Calculated properties

| formula | system | method | remark | result |
|---|---|---|---|---|
| amorphous 3:2:1 indium-gallium-zinc oxide | In atom (bonded to 6 O; 2.39 Å from the defect) at interstitial H (charge -1; as a hydroxyl; nearest metals In at 2.4 Å, Zn at 2.4 Å, In at 2.5 Å, Ga at 2.6 Å and In at 3.1 Å) | LAK on r2SCAN geometries | such values missed their lab check, which had only other elements; a learned potential made the glass; metals trap two of the electrons, and in HSE06 such forms are almost never as stable as charge +1 | ¹¹⁵In nuclear quadrupole coupling constant (C_Q) -219 MHz |
| amorphous In-Zn-O with In:Zn = 5:1 | In atom (with a share of the trapped electrons; neighbours O at 2.04, 2.13, 2.16 and 2.38 Å; nearest metal In at 2.83 Å; 2.45 Å from the defect) at interstitial H (charge -1; as a hydroxyl; nearest metals In at 2.4 Å, Zn at 2.5 Å, In at 2.7 Å, In at 2.9 Å and In at 2.9 Å) | DFT (r2SCAN) | such values missed their lab check, which had only other elements; a learned potential made the glass; it may ionize in a larger cell; metals trap two of the electrons, and in HSE06 such forms are almost never as stable as charge +1; the sign means little, as η is near 1 | ¹¹⁵In nuclear quadrupole coupling constant (C_Q) 185 MHz; quadrupolar asymmetry 0.82 |
| amorphous In-Zn-O with In:Zn = 1:1 | In atom (bonded to 5 O at 2.09 to 2.27 Å), pristine, quenched model 5 | r2SCAN with semicore states | such values missed their lab check, which had only other elements; a learned potential made the glass | ¹¹⁵In nuclear quadrupole coupling constant (C_Q) -292 MHz |
| amorphous In-Ga-O with In:Ga = 2:1 | In atom (bonded to 6 O; to 5 O without the defect; 3.72 Å from the defect) at an O vacancy with one H 4.4 Å away (charge +1; as H on metal; the missing O was bonded to 1 In and 2 Ga; the metals nearest to the vacant site are Ga at 2.1 Å, Ga at 2.5 Å, In at 2.7 Å, In at 3.1 Å and Ga at 3.2 Å) | HSE06 on r2SCAN geometries | such values missed their lab check, which had only other elements; a learned potential made the glass | ¹¹⁵In nuclear quadrupole coupling constant (C_Q) -201 MHz |
| amorphous-phase In<sub>2</sub>O<sub>3</sub> | In atom (bonded to 5 O; 3.41 Å from the defect) at interstitial H (charge +1; as a hydroxyl; nearest metals In at 2.6 Å, In at 2.6 Å, In at 2.6 Å, In at 2.7 Å and In at 2.8 Å) | LAK on r2SCAN geometries | such values missed their lab check, which had only other elements; a learned potential made the glass | ¹¹⁵In nuclear quadrupole coupling constant (C_Q) 91 MHz |
| amorphous In-Zn-O with In:Zn = 2:1 | In atom (bonded to 5 O and 1 H; to 6 O without the defect; 1.99 Å from the defect) at an O vacancy holding one H (charge +1; as H on metal; the missing O was bonded to 4 In; nearest metals In at 1.9 Å, In at 2.1 Å, In at 2.4 Å, In at 2.6 Å and In at 3.3 Å) | DFT (r2SCAN) | such values missed their lab check, which had only other elements; a learned potential made the glass | ¹¹⁵In nuclear quadrupole coupling constant (C_Q) -173 MHz; quadrupolar asymmetry 0.83 |
| amorphous In-Ga-O with In:Ga = 3:1 | In atom (bonded to 6 O; 3.69 Å from the defect) at interstitial H (charge +1; as a hydroxyl; nearest metals Ga at 2.5 Å, In at 2.5 Å, In at 2.6 Å, In at 2.6 Å and In at 3.1 Å) | LAK on r2SCAN geometries | such values missed their lab check, which had only other elements; a learned potential made the glass | ¹¹⁵In nuclear quadrupole coupling constant (C_Q) 109 MHz |
| amorphous InGaZnO4 of low density (5.24 g/cm³) | In atom (bonded to 6 O; 3.39 Å from the defect) at an O vacancy with one H 2.1 Å away (charge -1; as H on metal; the missing O was bonded to 2 Ga and 1 Zn; the metals nearest to the vacant site are Ga at 1.4 Å, Ga at 1.4 Å, Zn at 1.9 Å, Ga at 3.8 Å and In at 3.8 Å) | DFT (r2SCAN) | such values missed their lab check, which had only other elements; a learned potential made the glass; metals trap two of the electrons, and in HSE06 such forms are almost never as stable as charge +1 | ¹¹⁵In nuclear quadrupole coupling constant (C_Q) -128 MHz; quadrupolar asymmetry 0.87 |
| amorphous In-Ga-O with In:Ga = 1:2 | In atom (bonded to 5 O at 2.05 to 2.45 Å), pristine, quenched model 8 | LAK on r2SCAN geometries | such values missed their lab check, which had only other elements; a learned potential made the glass | ¹¹⁵In nuclear quadrupole coupling constant (C_Q) -336 MHz |
| amorphous In-Ga-Zn oxide (In:Ga:Zn = 4:1:1) | In atom (bonded to 5 O at 2.10 to 2.34 Å), defect-free, quenched sample 5 | r2SCAN with semicore states | such values missed their lab check, which had only other elements; a learned potential made the glass | ¹¹⁵In nuclear quadrupole coupling constant (C_Q) 208 MHz |
| amorphous In-Ga-Zn oxide (In:Ga:Zn = 10:1:1) | In atom (bonded to 6 O; 3.91 Å from the defect) at an O vacancy with one H 2.5 Å away (charge -1; as H on metal; the missing O was bonded to 2 In and 1 Ga; the metals nearest to the vacant site are In at 1.4 Å, Ga at 1.6 Å, In at 2.2 Å, In at 3.2 Å and In at 3.5 Å) | HSE06 on r2SCAN geometries | such values missed their lab check, which had only other elements; a learned potential made the glass; metals trap two of the electrons, and in HSE06 such forms are almost never as stable as charge +1; the sign means little, as η is near 1 | ¹¹⁵In nuclear quadrupole coupling constant (C_Q) -151 MHz |
| amorphous In-Ga-Zn oxide (In:Ga:Zn = 3:1:1) | In atom (bonded to 6 O; 3.64 Å from the defect) at an O vacancy holding two H (charge +2; as one H on metal and a hydroxyl; the missing O was bonded to 2 In and 1 Ga; nearest metals Ga at 1.7 Å, In at 2.3 Å, In at 2.9 Å, In at 3.3 Å and Zn at 3.4 Å) | DFT (r2SCAN) | such values missed their lab check, which had only other elements; a learned potential made the glass; includes a lasting rearrangement of the glass | ¹¹⁵In nuclear quadrupole coupling constant (C_Q) 82 MHz; quadrupolar asymmetry 0.68 |
| amorphous 2:1:3 indium-gallium-zinc oxide | In atom (bonded to 5 O; 3.92 Å from the defect) at interstitial H (charge +1; as a hydroxyl; nearest metals Zn at 2.4 Å, Ga at 2.4 Å, In at 2.4 Å, Zn at 2.6 Å and In at 2.7 Å) | HSE06 on r2SCAN geometries | such values missed their lab check, which had only other elements; a learned potential made the glass; includes a lasting rearrangement of the glass | ¹¹⁵In nuclear quadrupole coupling constant (C_Q) -216 MHz |